Computed values

At the binary-encounter-Bethe (BEB) theory on G0W0 levels//ωB97X-D3(BJ) level, gaseous InMe(NCO) (name: (isocyanato)(methyl)indium) (remark: not checked against measurements) shows a total ionization cross section at an incident electron energy of 10 eV of 0.218 Å², a total ionization cross section at an incident electron energy of 12 eV of 0.758 Å², a total ionization cross section at an incident electron energy of 15 eV of 1.88 Å², a total ionization cross section at an incident electron energy of 20 eV of 4.43 Å², a total ionization cross section at an incident electron energy of 30 eV of 8.08 Å² and a total ionization cross section at an incident electron energy of 50 eV of 11.5 Å². At the DFT-r2SCAN level, a Zn atom (bonded to 4 O at 1.92 to 2.00 Å) (the higher in coupling of 2 such) in amorphous In-Zn oxide (In:Zn = 1:2) (defect-free, quenched sample 3) (remark: such values missed their lab check; a learned potential made the glass) shows a C_Q(⁶⁷Zn) of 13.2 MHz and a quadrupolar asymmetry of 0.84. At the r²SCAN with a full core hole level, an O atom (of a hydroxyl; neighbours Zn at 2.05 Å (which has 5 O), Zn at 2.06 Å (4 O), In at 2.37 Å (5 O); H at 0.966 Å; 0.97 Å from the defect) at interstitial H (charge +1; as a hydroxyl; nearest metals Zn at 2.5 Å, Zn at 2.6 Å, In at 2.8 Å, Zn at 2.8 Å and Zn at 2.9 Å) in amorphous In-Ga-Zn-O (In:Ga:Zn = 1:1:2) (1 eV broadening, energy scale calibrated to ZnO's measured peak) (remark: such values missed their lab check; a learned potential made the glass) shows an O K-edge absorption threshold (taken at a cross-section of 0.25 Mb) of 532.99 eV, an O K-edge XAS centroid (528–548 eV) of 539.12 eV, a location of the 1st of 3 maxima in the O K-edge absorption cross-section of 534.7 eV, a hν at the 2nd of 3 O K-edge absorption maxima of 539.0 eV and an O K-edge XANES peak position (peak 3 of 3) of 546.6 eV. At the harmonic transition-state theory on rev-vdW-DF2 level, the surface reaction SiH3Cl* → SiH2Cl* + H* over PtSi(011), Si-terminated, axes b < a < c, with a preadsorbed Cl density of 6.3 per nm² (1.58 nm² cell) (remark: this method missed its lab check on clean surfaces' barriers; the surface itself rearranges) shows a log10(k_rev/s⁻¹) at 300 °C, per site at unit coverages of 6.5. At the collision theory for hard spheres 5 Å across level, the gas-phase ligand-exchange reaction TaHBr4 + AlH3 → TaH2Br3 + AlH2Br (remark: not checked against measurements; no saddle was found, and the real rate may be far lower; the pair may be trapped as a complex) shows a log10 rate constant (upper bound, cm3 molecule-1 s-1, 100 °C, high-P limit) of -9.4, a log10 rate constant (upper bound, cm3 molecule-1 s-1, 200 °C, high-P limit) of -9.3, a log10 rate constant (upper bound, cm3 molecule-1 s-1, 300 °C, high-P limit) of -9.3 and a log10 rate constant (upper bound, cm3 molecule-1 s-1, 400 °C, high-P limit) of -9.3. According to HSE06-D3(BJ) on r²SCAN+rVV10 geometries, a SnS2-supported PtSSe layer (Se-Pt-S bottom to top) in the registry halfway between AbC AbC and AbC BcA (sites lettered from the bottom, anions in capitals, strained to a common lattice) (remark: not checked against measurements; sensitive to the layer spacing, which this method didn't relax) has a stacking energy relative to AbC AbC of 27.31 meV per unit cell. At the PBEsol ΔSCF on r²SCAN+rVV10 geometries level, a surface Ta atom (bonded to 3 N, and to Cl of the adsorbate; level with the adsorbate-free surface's top heavy atom; one of 6 alike) beside reacted MoCl5 (split into Cl2Mo (on Ta) and 3 × Cl (on Ta)) on bare θ-TaN(0001), ending in Ta (coverage 1.12 per nm²) (remark: its lab check passed, but had no case like this; the surface is metastable, as it has a lower form; its calibration, in a metal, may not carry over; other products may be lower) shows a Ta 4f7/2 core-level binding energy relative to EF (calibrated against one experimental peak) of 22.86 eV. According to RPBE ΔSCF on r²SCAN+rVV10 geometries, an N atom (in C12H30MoN4; bonded to 2 C and Mo, and to W of the surface) of reacted Mo(NtBu)2(NMe2)2 (split into C10H24MoN3 (on W) and C2H6N (on W)) on uncovered (110) face of tungsten (coverage 0.67 per nm²) (remark: its lab check passed, but had no case like this; other products may be lower) has a N 1s core-level binding energy relative to EF (calibrated against one experimental peak) of 398.10 eV. According to r²SCAN+rVV10//rev-vdW-DF2, Al(CH3)BrCl at Al-terminated ZrAl3(110) (D0₂₃ phase) (remark: the same calculation in rev-vdW-DF2 missed its lab check) has an adsorption energy E_ads (negative = bound) of -2.09 eV and a formation energy E_f with respect to solid aluminum and gaseous HBr, CH4, HCl and H2 of -3.64 eV. According to r²SCAN + T-matrix, Ru on Ga's site in wurtzite GaN (space group P63mc) (charge +1) (remark: not checked against measurements; the defect's scattering is probably a little low; a charged defect's resonance can depend on the cell's size) has a ν_res, lowest resonant scattering frequency of phonons, sharp or broad, from phase shifts of 3.3 THz. According to PBEsol + transition-state theory with r²SCAN vibrations, the Mo adatom on the terminating Si layer of the C11b MoSi2(101) slab (ideal cut, lowest-energy termination) (remark: the same calculation in r2SCAN missed its lab check on pure metals' adatoms; a lower path may exist; this ideal face wouldn't be stable in equilibrium; may not be converged with the cell's size) has a log₁₀ δD (surface mass transport, cm³/s, 100 °C, across [010], stoichiometric) of -58.5, a log₁₀ δD (surface mass transport, cm³/s, 300 °C, across [010], stoichiometric) of -40.9 and a log₁₀ δD (surface mass transport, cm³/s, 400 °C, across [010], stoichiometric) of -36.1. At the r²SCAN+rVV10 level, La,H-codoped polar orthorhombic Hf0.5Zr0.5O2 (Pca2₁) with La on 6.25% of cation sites and H on 3.12% of anion sites (stress-free, one quasi-random Hf15Zr15La2O62H2 cell) shows an average volume per cation of 34.10 Å³ and an average anion off-centring along the polar direction, relative to the fluorite sites of 0.281 Å. According to LC-ωPBE-D3(BJ)/SMD//B3LYP-D4, the aqueous reaction SiF3(Si(GeH3)3) + H2O → SiF3(OH) + SiH(GeH3)3 (undissociated molecules at 1 mol/L in pure water, no explicit solvent) (remark: checked against only a few measurements) has a ΔrG(25 °C) of -88.1 kJ/mol. According to DFT-r2SCAN, an extra Mo atom in amorphous Na2Si2O5 (charge 0, mean over cells) (remark: a learned potential made the glass; a saddle is unconfirmed) has a Mo Bader charge, transition-state configuration of migration of 1.00 e, a M_tot at the migration TS of 2 Bohr magnetons, a closest-atom distance from Mo in the transition-state configuration for migration of 1.92 Å and a strain energy of the glass at the transition state of migration of 9.13 eV. According to r²SCAN+rVV10, a lone Mg ad-atom on Al(100) (remark: this method missed its lab check on barriers) has a hopping barrier along the easiest diffusion direction of 0.452 eV and a surface exchange barrier of 0.369 eV. According to rev-vdW-DF2, the band of the skeletal bend at N bonded to two C and Hf (mixed with the Hf-N stretch of N bonded to two C and Hf; rock of CH3 bonded to N; the higher in wavenumber of 2 such; one mode per cell) at the reacting site after the step SiMe2(NMe2)2 → SiMe2(NMe2)* + NMe2* on (-111)-oriented monoclinic HfO2 with a bare surface (1.3 nm² cell) (remark: not checked against measurements; the product may have lower forms) has an integrated IR absorption intensity per cell, polarised along the surface normal of 12 km/mol. At the DFT-HSE06 level, As vacancy close to the In0.5Ga0.5As(110)/Al2O3 interface (7.1 Å into the In0.5Ga0.5As from interface 1, the upper (110) face of In0.5Ga0.5As against Al2O3, at a site bonded to 2 Ga + 2 In) (remark: one site in one model; one charge is only metastable; includes a wider rearrangement of the stack; this method missed its lab check; includes rebonding) shows a ΔQ (-1/-3) of 19.1 amu^½ Å. At the LAK on r²SCAN geometries level, an O atom (neighbours Zn at 2.12 Å (which has 5 O), In at 2.13 Å (6 O), In at 2.14 Å (6 O), In at 2.26 Å (4 O); 3.0 Å from the defect) at an O vacancy holding one H (charge -1; as H on metal; the missing O was bonded to 4 In; nearest metals In at 2.0 Å, In at 2.4 Å, Zn at 2.6 Å, In at 2.8 Å and In at 2.8 Å) in amorphous In-Ga-Zn-O (In:Ga:Zn = 10:1:1) (remark: such values missed their lab check; a learned potential made the glass; it may ionize in a larger cell; metals trap two of the electrons, and in HSE06 such forms are almost never as stable as charge +1; includes a lasting rearrangement of the glass) shows a C_Q(¹⁷O) of 2.54 MHz and a quadrupolar asymmetry of 0.75. According to DFT-HSE06, Ga on Al's site next to a vacancy of Al in wurtzite AlN (space group P63mc) (charge -1, spin 1, about C1 symmetry, nucleus: Al with 4 N at 1.86 to 1.89 Å, 1.89 Å from the atom with the most spin) (remark: the isotropic part lacks core polarization) has a smallest-magnitude principal value of the ²⁷Al hyperfine tensor of -11.4 MHz, an aluminum-27 A-tensor principal value ranked second by magnitude of -13.2 MHz and a largest-magnitude principal value of the ²⁷Al hyperfine tensor of -13.6 MHz. According to DFT-r2SCAN, cleavage along a (100) plane doped with Ca at Cu sites in Cu (space group Fm-3m) (3.92 Ca per nm² or 1 per 4 primitive cells of the plane, neutral cell, cut between atomic planes 1.79 Å apart, with Ca in the crystal before cleaving) has a q_Bader(Ca) of 1.18 e, a minimum Ca-Cu distance of 2.527 Å and an expansion perpendicular to the sheet of 0.45 Å. According to DFT-HSE06, a La_Hf-P_Si pair in hafnon (HfSiO4) (in its lowest form at each charge) (remark: the supercell may bias an open shell's anisotropy; not checked against measurements) has a defect level E(+1/0) − Ev, hydrostatic strain with ΔV/V₀ = -1.5% of 0.114 eV, a defect level E(+1/0) − Ev, hydrostatic strain with ΔV/V₀ = +1.5% of 0.068 eV, a thermodynamic transition level ε(+1/0) relative to the valence band maximum under -2% biaxial strain in the (001) plane of 0.210 eV, a thermodynamic transition level ε(+1/0) relative to the valence band maximum under +2% biaxial strain in the (001) plane of 0.008 eV, an ε(+1/0) − E_VBM for the lowest-energy orientation under [100] uniaxial stress at -1% strain of 0.137 eV and an ε(+1/0) − E_VBM for the lowest-energy orientation under [100] uniaxial stress at +1% strain of 0.083 eV. According to r²SCAN+rVV10, a zero-bias MIM junction of FE Hf0.5Zr0.5O2(111) (Pca2_1) with Ru(0001) on both sides (6 cation planes thick, ordered alloy, hcp Ru strained to fit the film, abrupt single-domain model, polarization counted from cubic fluorite, with Sn in place of all the outermost cations at its top interface, at the bottom electrode) (remark: this method missed its lab check; includes any change in the interface's bonding) has an electron barrier change ΔΦn upon polarization switching (away from the electrode minus toward it) of -0.28 eV and a screening length λ_eff of -0.040 Å. At the RPBE//rev-vdW-DF2 level, SiBrI* → SiI* + Br* on Si-terminated HfSi(210) (b < c < a) shows a forward activation barrier from the adsorbed reactant of 0.12 eV. At the DFT-r2SCAN level, an O atom (bonded to 3 In; 3.55 Å from the defect) at interstitial H (charge -1; as a hydroxyl; nearest metals Zn at 2.4 Å, Ga at 2.4 Å, Ga at 2.5 Å, Ga at 2.7 Å and In at 2.9 Å) in amorphous In-Ga-Zn-O (In:Ga:Zn = 3:2:1) (remark: not checked against measurements; a learned potential made the glass; metals trap two of the electrons, and in HSE06 such forms are almost never as stable as charge +1; includes a lasting rearrangement of the glass; without the cell's charged background, about 0.2 eV higher per unit of positive charge; with the core hole its sign may differ) shows an initial-state ΔBE(O 1s) vs. the O mean in the defect-free film of -0.20 eV and a defect-induced initial-state shift in the O 1s binding energy of the same atom of 0.24 eV.